Simulation summary

Formula, Space group, Case, Theory, Remark, Result
InSiSe3, C2/m, "phosphorus substituting for selenium (PSe), 4i position, fractional coordinates 0.31, 0, 0.39", r²SCAN+rVV10 with HSE06 band edges, further charges may be stable, (+/−) CTL above the VBM 0.10 eV; (+/−) CTL below the CBM 1.15 eV
In4Sc2O9, P-3c1, zirconium substituting for scandium (ZrSc), DFT-HSE06, -, (+/0) CTL above the VBM 3.99 eV; (+/0) CTL below the CBM 0.02 eV
Mg2BaP2, P-3m1, potassium substituting for barium (KBa), r²SCAN+rVV10 with HSE06 band edges, -, (0/−) CTL above the VBM 0.05 eV; (0/−) CTL below the CBM 1.74 eV
SrBa2O3, Immm, lanthanum substituting for barium (LaBa), r²SCAN with HSE06 band edges, further charges may be stable, (+/0) CTL above the VBM 3.54 eV; (+/0) CTL below the CBM 0.00 eV
CuAu-ordered Ga0.5Al0.5N, -, silicon substituting for aluminum (SiAl), DFT-HSE06, -, (+/0) CTL above the VBM 4.12 eV; (+/0) CTL below the CBM 0.05 eV
scandium tungstate, Pbcn, zirconium substituting for scandium (ZrSc), r²SCAN with HSE06 band edges, further charges may be stable, (+/0) CTL above the VBM 4.91 eV; (+/0) CTL below the CBM 0.84 eV
corundum (aluminum oxide), -, zirconium-chlorine pair (ZrAl–ClO), DFT-HSE06, Cl_O–Zr_Al(-1) has rearranged away from the named sites; the host may rearrange around Cl_O–Zr_Al(-1), (0/−) CTL above the VBM 7.36 eV; (0/−) CTL below the CBM 0.75 eV
tellurite (tellurium dioxide), -, antimony substituting for tellurium (SbTe), DFT-HSE06, -, (+/−) CTL above the VBM 1.22 eV; (+/−) CTL below the CBM 2.07 eV
β-silicon nitride, -, vacancy-carbon pair (VSi–CSi), PBE0, C_Si–v_Si(-4) may not be converged; some electrons of C_Si–v_Si(-6) may be the host's own; C_Si–v_Si(-6) may not be converged; C_Si–v_Si can rearrange into a lower defect, (4−/6−) CTL above the VBM 5.72 eV
ScAgS2, P-3m1, silver monovacancy (VAg), r²SCAN with HSE06 band edges, -, (0/−) CTL above the VBM 0.01 eV; (0/−) CTL below the CBM 1.92 eV
KCaF3, Pnma, "S on F's site, site 8d at 0.21 0.54 0.71", DD-RSH-CAM, further charges may be stable, (3+/2+) CTL above the VBM 5.32 eV; (3+/2+) CTL below the CBM 8.00 eV; (2+/+) CTL above the VBM 5.67 eV; (2+/+) CTL below the CBM 7.65 eV; (+/0) CTL above the VBM 6.34 eV; (+/0) CTL below the CBM 6.98 eV
pyrite-type GeN2, Pa-3, Si on N's site, DD-RSH-CAM, -, (3+/2+) CTL above the VBM 0.00 eV; (3+/2+) CTL below the CBM 4.09 eV; (2+/+) CTL above the VBM 0.23 eV; (2+/+) CTL below the CBM 3.87 eV; (+/0) CTL above the VBM 0.82 eV; (+/0) CTL below the CBM 3.28 eV